SCAN run on ZrBi2Sb (Cmc2_1, No. 36) finished: calculated band gap = 0.0 eV
HSE06 hybrid DFT run on CBr2Se4 (Pna2_1, No. 33) finished: mean electron mass = 0.49 electron masses
HSE06 hybrid DFT run on HfNiSi3 (Cmmm, No. 65) finished: energy of formation = -0.6 eV per atom
DFT (PBEsol) run on MoCo5 (Cmmm, No. 65), (100) plane strained biaxially by +3%, remaining dimensions unchanged finished: density of states within about 0.2 eV of the Fermi level = 1.290 states/eV per atom, spin polarisation near the Fermi level = -36.39 %, largest spin moment on one atom = 1.285 μB, energy relative to the unstrained cell = 29.30 meV/atom, mean in-plane stress, positive in tension = 13.71 GPa
PET-MAD-S 1.6 (machine-learned potential) run on Cd2SeTe (P4/nmm) (remark: doubtful: it includes the strain energy of another functional's geometry) finished: energy of formation = -0.5 eV per atom
PET-MAD-S 1.6 (machine-learned potential) run on MgZnSe2 (P3m1) finished: elastic constant C44 = 17.62 GPa, Poisson's ratio (Hill average) = 0.320, longitudinal speed of sound in a polycrystal = 4.408 km/s, transverse speed of sound in a polycrystal = 2.268 km/s, elastic Debye temperature = 260.2 K
DD-r2SCANH run on NaZrPO5 (C2/c, No. 15), +3.6% biaxial strain parallel to (001) (remark: doubtful) finished: extinction coefficient at 193 nm = 0.000
DFT (PBEsol) run on Sr3LaTa2Fe2O12 (P1), spins alternating (001) planes finished: calculated band gap = 0.0 eV